Simulation summary

According to HSE06 on r2SCAN geometries, a Ga atom (neighbours O at 1.89, 1.92, 1.96 and 2.01 Å; H at 1.67 Å; nearest metal In at 3.13 Å; 1.67 Å from the defect) at interstitial H (charge -1; as H on metal; nearest metals Ga at 1.7 Å, In at 1.9 Å, Ga at 2.8 Å, Ga at 3.0 Å and Ga at 3.0 Å) in amorphous InGaZnO_x (In/Ga/Zn molar ratio 2/3/1) (remark: such values missed their lab check; a learned potential made the glass; usually not the lowest form at this charge) has a ⁷¹Ga quadrupole coupling C_Q (eQV_zz/h) of -21.8 MHz and an EFG tensor asymmetry of 0.37. According to HSE06 on r2SCAN geometries, a Ga atom (bonded to 5 O; 3.76 Å from the defect) at an O vacancy (charge 0; the missing O was bonded to 1 In and 2 Ga; nearest metals Ga at 1.4 Å, Ga at 1.5 Å, In at 3.3 Å, In at 3.4 Å and Ga at 3.5 Å) in amorphous InGaZnO_x (In/Ga/Zn molar ratio 1/2/1) (remark: such values missed their lab check; a learned potential made the glass; includes a lasting rearrangement of the glass; the sign means little, as η is near 1) has a ⁷¹Ga quadrupole coupling C_Q (eQV_zz/h) of -23.8 MHz. At the HSE06 on r2SCAN geometries level, a Ga atom (bonded to 5 O; 2.59 Å from the defect) at interstitial H (charge -1; as a hydroxyl; nearest metals Ga at 2.5 Å, Ga at 2.6 Å, Zn at 2.6 Å, Zn at 2.9 Å and Zn at 3.4 Å) in amorphous gallium zinc oxide with an atomic Ga:Zn ratio of 1:1 (remark: such values missed their lab check; a learned potential made the glass; metals trap two of the electrons; includes a lasting rearrangement of the glass) shows a ⁷¹Ga quadrupole coupling C_Q (eQV_zz/h) of -5.3 MHz. At the r²SCAN level, a Ga atom (neighbours O at 1.85, 1.95, 1.97 and 2.22 Å; H at 1.57 Å; nearest metal Ga at 3.10 Å; 1.57 Å from the defect) at interstitial H (charge -1; as H on metal; nearest metals Ga at 1.6 Å, Zn at 2.4 Å, Ga at 2.8 Å, Zn at 2.9 Å and Ga at 3.0 Å) in amorphous InGaZnO_x (In/Ga/Zn molar ratio 1/4/1) (remark: such values missed their lab check; a learned potential made the glass; usually not the lowest form at this charge) shows a ⁷¹Ga quadrupole coupling C_Q (eQV_zz/h) of -26.5 MHz and an EFG tensor asymmetry of 0.34. According to r²SCAN, a Ga atom (bonded to 5 O; to 6 O without the defect; 3.77 Å from the defect) at interstitial H (charge +1; as a hydroxyl; nearest metals Ga at 2.3 Å, Ga at 2.3 Å, Ga at 2.5 Å, Ga at 3.3 Å and Ga at 3.3 Å) in amorphous gallium zinc oxide with an atomic Ga:Zn ratio of 5:1 (remark: such values missed their lab check; a learned potential made the glass) has a ⁷¹Ga quadrupole coupling C_Q (eQV_zz/h) of -14.5 MHz and an EFG tensor asymmetry of 0.20. According to r²SCAN, a Ga atom (bonded to 4 O; 3.87 Å from the defect) at an O vacancy holding two H (charge 0; as two H on metals; the missing O was bonded to 3 Ga; nearest metals Ga at 1.9 Å, Ga at 2.0 Å, Ga at 2.1 Å, Ga at 3.7 Å and Ga at 3.9 Å) in amorphous indium gallium oxide with an atomic In:Ga ratio of 1:5 (remark: such values missed their lab check; a learned potential made the glass) has a ⁷¹Ga quadrupole coupling C_Q (eQV_zz/h) of 23.9 MHz and an EFG tensor asymmetry of 0.40. According to r²SCAN, a Ga atom (bonded to 5 O at 1.88 to 2.00 Å) (the lower in coupling of 2 such) in Ga2O3 with an amorphous structure (defect-free quenched configuration #5) (remark: such values missed their lab check; a learned potential made the glass) has a ⁷¹Ga quadrupole coupling C_Q (eQV_zz/h) of 19.6 MHz and an EFG tensor asymmetry of 0.41.